At the TASK level, near-interface N_O in an a-SiO₂/a-InGaZnO₄ stack (1.3 angstroms inside the InGaZnO₄ (amorphous) from interface 1) (remark: one site in one model; includes a wider rearrangement of the stack; an unsure charge correction; its depth differs with its charge; the same calculation in HSE06 missed its lab check) shows an ε(+3/+2) − E_VBM, a-InGaZnO₄ of 1.45 eV. According to TASK, interstitial O near the interface of amorphous HfO2 on amorphous InGaZnO4 (0.0 Å into the amorphous HfO2 from interface 1, bonded to 2 O at charge +2, bonded to 1 Ga + 1 Hf + 1 Zn at charge -2) (remark: one site in one model; a metastable level in HSE06; includes a wider rearrangement of the stack; the defect moves or rebonds away from this site; the same calculation in HSE06 missed its lab check) has an ε(0/-1) − E_VBM, a-InGaZnO₄ of 1.90 eV.